Simulation summary

## monoclinic HfO2 (P21/c), Os on Hf's site, net spin 1 μB at charge -1 and 0 μB at charge -2
HSE results
offset ΔQ of the potential energy curve minima for charge states -1 and -2: 3.97 amu^½ Å
maximum ionic displacement between the -1 and -2 charge states: 0.20 angstrom